Calculated properties

Task: estimate the DD-PBE0 on HSE06 geometries result for Nb replacing Si (NbSi) in low quartz (silica) (charge -1, spin 1, about C2 symmetry, nucleus: O with 1 Si at 1.58 Å and 1 Nb at 2.02 Å, 2.02 Å from the atom with the most spin, mean of 2 alike).
Answer: isotropic hyperfine interaction with the oxygen-17 nucleus 1.74 MHz, electron–nuclear dipolar coupling constant T for ¹⁷O (A∥ = A_iso + 2T) 2.84 MHz, e²qQ/h for ¹⁷O -2.85 MHz and N↑ − N↓ in the atom's Voronoi cell 0.100 electrons

Task: estimate the DD-PBE0 on HSE06 geometries result for interstitial C in monoclinic HfO2 (P21/c) (charge -1, spin 1/2, about C1 symmetry, nucleus: O with 1 C at 1.43 Å and 3 Hf at 2.10 to 2.28 Å, 1.43 Å from the atom with the most spin) (remark: this charge is never the stable one).
Answer: isotropic hyperfine interaction with the oxygen-17 nucleus -14.8 MHz, electron–nuclear dipolar coupling constant T for ¹⁷O (A∥ = A_iso + 2T) -24.4 MHz, e²qQ/h for ¹⁷O -4.93 MHz and N↑ − N↓ in the atom's Voronoi cell 0.138 electrons